Computed values

formula	symmetry	functional	remark	enthalpy of mixing ΔH_mix from the Cmc21 end members Ga₂AlP₃ and Ga₂AlAs₃ [meV atom⁻¹]
Ga₂AlAs₂P	Cm	hybrid DFT (HSE06)	doubtful: it includes the strain energy of another functional's geometry	6.508
Ga₄Al₂As₅P	Cm	HISS	doubtful: it includes the strain energy of another functional's geometry	7.256